{"formula": "ordered In₀.₅Ga₀.₅As", "sg": "No. 156", "xc": "PET-OMat-S+D3(BJ) (machine-learned potential)", "ΔEf [eV atom⁻¹]": -0.20}
{"formula": "Cs₂PtH₆", "sg": "No. 225", "xc": "PW91", "remark": "doubtful: it includes the strain energy of another functional's geometry", "ΔEf [eV atom⁻¹]": -0.42}
{"formula": "CoPtNi", "sg": "No. 44", "xc": "optB88-vdW", "remark": "doubtful: it includes the strain energy of another functional's geometry", "ΔEf [eV atom⁻¹]": -0.04}
{"formula": "K5CuSb2", "sg": "R-3m", "xc": "PBE+D3(BJ)", "ΔEf [eV atom⁻¹]": -0.35}
{"formula": "BaPbSr₂Sn₄O₁₂", "sg": "No. 139", "xc": "MACE-MPA-0 (machine-learned potential)", "ΔEf [eV atom⁻¹]": -2.13}
{"formula": "RuCu₂Al₆", "sg": "No. 164", "xc": "GGA-PBE", "ΔEf [eV atom⁻¹]": -0.23}
{"formula": "C54 TiSi₂", "xc": "PW91", "remark": "doubtful: it includes the strain energy of another functional's geometry", "ΔEf [eV atom⁻¹]": -0.50, "experimental value": "formation enthalpy -42.9 kcal/mol (298 K)"}
{"formula": "ordered PbTe₀.₂₅S₀.₂₅Se₀.₅", "sg": "No. 139", "xc": "GGA-PBEsol", "ΔEf [eV atom⁻¹]": -0.47}
{"formula": "SrAg₂O₂", "sg": "No. 141", "xc": "GGA-PBE", "remark": "doubtful: it includes the strain energy of another functional's geometry", "ΔEf [eV atom⁻¹]": -1.11}
{"formula": "ThFe₂CSi", "sg": "No. 63", "xc": "MACE-MPA-0 (machine-learned potential)", "ΔEf [eV atom⁻¹]": -0.53}
{"formula": "LaScO₃", "sg": "No. 167", "xc": "GGA-PBE", "ΔEf [eV atom⁻¹]": -3.48}
{"formula": "ordered Si₂.₅Ge₀.₅N₄", "sg": "No. 9", "xc": "r2SCAN meta-GGA", "remark": "doubtful", "ΔEf [eV atom⁻¹]": -1.14}
{"formula": "ZrVC₂", "sg": "No. 166", "xc": "DFT-LDA", "remark": "doubtful: it includes the strain energy of another functional's geometry", "ΔEf [eV atom⁻¹]": -0.61}
{"formula": "BO2N", "sg": "Pmm2", "case": "sheet, 1 layer", "xc": "PBE+D4", "remark": "doubtful: it includes the strain energy of another functional's geometry", "ΔEf [eV atom⁻¹]": -0.67}
{"formula": "HInO₂", "sg": "No. 31", "xc": "MACE-MPA-0 (machine-learned potential)", "ΔEf [eV atom⁻¹]": -1.56}
{"formula": "ordered Cd₀.₂Hg₀.₈Te", "sg": "No. 119", "xc": "PBEsol+D3", "ΔEf [eV atom⁻¹]": -0.09}
{"formula": "Cs₂ZrF₆", "sg": "No. 164", "xc": "GGA-PBEsol", "ΔEf [eV atom⁻¹]": -3.44}
{"formula": "ζ-Nb₂O₅", "xc": "r2SCAN meta-GGA", "remark": "doubtful: it includes the strain energy of another functional's geometry", "ΔEf [eV atom⁻¹]": -2.89, "experimental value": "Nb2O5 (phase not stated): formation enthalpy -1903.3 kJ/mol"}
{"formula": "luzonite-type In₀.₂₅Ga₀.₇₅P", "sg": "No. 215", "xc": "GGA-PBE", "ΔEf [eV atom⁻¹]": -0.36}
{"formula": "Ga₂CO", "sg": "No. 156", "xc": "WC", "remark": "doubtful: it includes the strain energy of another functional's geometry", "ΔEf [eV atom⁻¹]": -0.43}
{"formula": "ordered Sr₁.₅Ca₀.₅ZnN₂", "sg": "No. 38", "xc": "r2SCAN meta-GGA", "remark": "doubtful: it includes the strain energy of another functional's geometry", "ΔEf [eV atom⁻¹]": -0.76}
{"formula": "MoWSi4", "sg": "Cmmm", "xc": "PET-OMat-S (machine-learned potential)", "ΔEf [eV atom⁻¹]": -0.41}
{"formula": "wurtzite AlN", "xc": "GGA-PBE", "ΔEf [eV atom⁻¹]": -1.34, "experimental value": "formation enthalpy -318 kJ/mol, or -1.65 eV/atom (hexagonal, 298.15 K)"}
{"formula": "Cs₄Ba₃Na₅", "sg": "No. 38", "xc": "MS2", "remark": "doubtful: it includes the strain energy of another functional's geometry", "ΔEf [eV atom⁻¹]": 0.13}
{"formula": "Cd₂AsBr", "sg": "No. 156", "xc": "GGA-PBEsol", "ΔEf [eV atom⁻¹]": -0.32}
{"formula": "HfPt₂S₆", "sg": "No. 162", "case": "free-standing 2D crystal, 1-layer", "xc": "r2SCAN+D3(BJ)", "ΔEf [eV atom⁻¹]": -0.82}
{"formula": "ScGe2SbS5", "sg": "P3m1", "xc": "rev-vdW-DF2", "ΔEf [eV atom⁻¹]": -0.81}
{"formula": "YScInN₃", "sg": "No. 10", "xc": "MACE-MPA-0 (machine-learned potential)", "ΔEf [eV atom⁻¹]": -1.09}
{"formula": "Mn₂Co₂₁B₆", "sg": "No. 225", "xc": "MACE-MPA-0 (machine-learned potential)", "ΔEf [eV atom⁻¹]": -0.17}
{"formula": "ZrSi₂", "sg": "No. 70", "xc": "PET-OMAD-S (machine-learned potential)", "ΔEf [eV atom⁻¹]": -0.66, "experimental value": "ZrSi2 (C49, Cmcm): formation enthalpy -151 kJ/mol (298 K)"}
{"formula": "BaCuO₂", "sg": "No. 63", "xc": "r2SCAN meta-GGA", "ΔEf [eV atom⁻¹]": -1.88}
{"formula": "ordered In₀.₇₅Ga₀.₂₅Te", "sg": "No. 2", "xc": "rev-vdW-DF2", "remark": "doubtful: it includes the strain energy of another functional's geometry", "ΔEf [eV atom⁻¹]": -0.27}